compound  symmetry  theory  DOS at E_F [per eV per atom]
PdCu2Te6  P-31m, trigonal  r2SCAN+rVV10  0.49
NiCaAs  P-6m2, hexagonal  r2SCAN  0.56